formula; space group; theory; E_form [eV per atom]
BeIrMnRu; P4mm, No. 99; r²SCANh; -0.36